Formula; Space group; Theory; Result
Ag₂Ba₅N₂; C2/m, no. 12; r²SCAN+rVV10; electronic DOS at the Fermi energy 0.24 per eV per atom
C₂H₆N₂O; P2₁2₁2₁, no. 19; r²SCAN+rVV10; "closest H–O contact distance 1.00 Å; closest H–N contact distance 1.01 Å; closest C–H contact distance 1.09 Å; closest C–N contact distance 1.30 Å"
GaIr₂Sr₂Si; P4mm, no. 99; r2SCAN; "Vzz(Ga) -0.26 ×10²¹ V/m²; quadrupole asymmetry parameter for gallium 0.00; absolute value of the nuclear quadrupole coupling constant of gallium 1.06 MHz; highest-frequency Ga NQR line 0.529 MHz; Vzz(Si) 1.00 ×10²¹ V/m²; quadrupole asymmetry parameter for silicon 0.00"
Ag₂PtBa₃; P2/m, no. 10; r2SCAN; calculated band gap Eg 0.00 eV
U₃Tl₂S₈; C2/m, no. 12; r²SCAN+rVV10; cell volume per atom 29.9 Å3/atom
KRb₄Cs₃F₈; R3̄m, no. 166; r2SCAN; "hole effective mass mh* in the (001) plane 3.5 m_0; hole effective mass along the c axis 3.6 m_0"
AgPt₂V; P4/mmm, no. 123; r2SCAN; "shear modulus 72.6 GPa; elastic modulus 192 GPa; negative ratio of transverse to axial strain 0.32; density 14.9 g/cc; bulk modulus 178 GPa; universal anisotropy 0.58"
RuMgYb₂O₆; R3̄, no. 148; r2SCAN; "electron density-of-states effective mass 26 m_0; effective density of states in the conduction band at 300 K 3.4e+21 cm^-3; gap to the next-higher conduction band in the same spin channel 0.16 eV; hole effective mass 37 m_0; hole DOS effective mass 18 m_0; 300 K effective density of valence-band states NV 1.9e+21 cm^-3"
GaIrRuV; F4̄3m, no. 216; r2SCAN; formation energy from the elements -0.52 eV per atom
PaSr₂Tl₃O₆; C2/m, no. 12; r2SCAN; ΔE(VB1–VB2) 0.08 eV
PtCoBi₂O₈; Cmmm, no. 65; r²SCAN+U; "logarithmic derivative of the magnetic moment with respect to volume 0.22; bulk modulus 172 GPa"
In₅Ag₄La₂; Immm, no. 71; r2SCAN; "closest Ag–In contact distance 2.79 Å; closest La–Ag contact distance 3.20 Å"
PtPd₂I₆; C2/m, no. 12; r²SCAN+rVV10; "number of 4d electrons per palladium atom in filled states 9.1; Pd 4d-band center vs. VBM (occupied states) -2.48 eV; number of 5d electrons per platinum atom in filled states 8.9; Pt 5d-band center vs. VBM (occupied states) -2.21 eV; number of 5p electrons per iodine atom in filled states 5.1; I 5p-band center vs. VBM (occupied states) -2.77 eV"
Ba3Pt4Sn4; Immm; r2SCAN; "CIE 1976 lightness 78; CIELAB a* (+ red, − green) -1; b* 20; chroma in the CIE L*a*b* colour space 20"
Cu₂Ba₂S₃; C2/m, no. 12; r²SCAN+rVV10; formation energy from the elements -1.43 eV per atom
Ag₃LaSr₂; Cmmm, no. 65; r2SCAN; maximum ρλ over the transport axes 23.0 ×10⁻¹⁶ Ω m²
VRu3; Pmm2; r2SCAN; "reflection dip wavelength λ_dip 690 nm; minimum reflectance of the dip 66 %"
PtPdSi; P6̄2m, no. 189; r2SCAN; "Pd 4d PDOS at EF (states/eV/Pd atom) 0.11; Pt 5d PDOS at EF (states/eV/Pt atom) 0.11; Si 3p PDOS at EF (states/eV/Si atom) 0.20"
Ba2Pd6BSb; R-3m; r2SCAN; electronic DOS at the Fermi energy 0.44 per eV per atom
PtTe; R3̄m, no. 166; r²SCAN+rVV10; "plasma frequency ωp 4.73 eV; root-mean-square Fermi velocity 6.55 ×10⁵ m/s; product of resistivity and mean free path 14.8 ×10⁻¹⁶ Ω m²; ħω_p,min 3.03 eV; largest principal plasma frequency 5.39 eV; resistivity × MFP along the best axis 11.6 ×10⁻¹⁶ Ω m²"
Cs2HgPuBr6; Pmmn; r²SCAN+U; "mean Bader charge on cesium atoms 0.89 e; mean Bader charge on mercury atoms 0.06 e; mean Bader charge on plutonium atoms 2.08 e; mean Bader charge on bromine atoms -0.65 e"
CrBe₂TlF₈; R3̄, no. 148; r²SCAN+U; hole effective mass mh* in the (001) plane 3.0 m_0
LaHg2; P6/mmm; r2SCAN; incompressibility 58 GPa
jarandolite (CaB₃O₇H₃); -; r2SCAN; "band-gap shift per unit pressure 119 meV/GPa; calculated dE_g/d ln V -7.60 eV; calculated aV (lowest direct gap) -7.60 eV; bulk modulus 64.1 GPa"